First-principles data

crystal, system, method, remark, result
α-Ga2O3 (R-3c) with Hf on 1.56% of the Ga sites (6.5×10²⁰ cm⁻³), "periodic array of neutral dopants, at the undoped r2SCAN lattice, no spin-orbit coupling", LAK on r2SCAN geometries, the same calculation in HSE06 missed its lab check, EF relative to the VB edge 4.736 eV; optical m* for n-type carriers 0.381 m0; unscreened plasma energy ħω_p 1.53 eV
"I-doped CdTe (F-43m, 2.3×10²⁰ cm⁻³, 1.56% of Te sites substituted)", "periodic dopant array, charge state q = 0, cell fixed to the undoped r2SCAN+rVV10 lattice, no SOC", r²SCAN, the same calculation in HSE06 missed its lab check, EF relative to the VB edge 1.970 eV; upward shift of the absorption onset energy 0.834 eV; optical m* for n-type carriers 0.277 m0; unscreened plasma energy ħω_p 1.06 eV